Simulation summary

- LaF3(0001), reaction La* + 3 F* + CH3OH(g) → La vacancy + LaF2(OCH3)(g) + HF(g) at a top La atom (originally bonded to 9 F), cell area 1.33 nm²: rev-vdW-DF2//r2SCAN+rVV10 (remark: r2SCAN+rVV10 missed its lab check on which materials etch) net reaction energy per atom removed 5.92 eV
- IGZO [No. 10], zinc vacancy paired with a tin-on-indium substitution, Ga and Zn ordered in rows, charge 0, spin 1/2, on the In site with 6 O at a mean 2.19 Å, about C1 symmetry, nucleus: Sn with 6 O at 2.02 to 2.15 Å, part of the defect, 4.66 Å from the atom with the most spin: DD-PBE0 on HSE06 geometries (remark: this charge is never the stable one) N↑ − N↓ in the atom's Voronoi cell 0.000 electrons